DFT results

InMn2Rh3 (P4/mmm) (+1.6% uniaxial strain along [001]) was studied in PBEsol+SOC, where its net spin moment equals 1.4 Bohr magnetons per atom.